Computed values

| crystal | functional | E<sub>grafting</sub> [eV per site] |
|---|---|---|
| diamond C(111) (θ_H = ⅔ ML, θ_F = ⅓ ML) under an applied strain of −1% | LDA | 0.243 |